Calculated properties

Within r2SCAN+rVV10, one CO2 molecule in normal-density amorphous SiO₂ generated by bond switching (at one cell's bottleneck, in a ring of 8 Si and 8 O atoms, centred 2.42 Å from the nearest atom of the undisturbed glass, closest contact O to O 2.63 Å) (remark: not checked against measurements; the glass is a bond-switching model) is found to have a permeation barrier (highest point on the lowest-barrier path through the glass, relative to the free gas) of 0.06 eV, a diffusion activation energy ED (maximum along the most favourable pathway through the glass, measured from the most stable site) of 0.61 eV and a ZPVE contribution to the permeation energy barrier of 0.04 eV.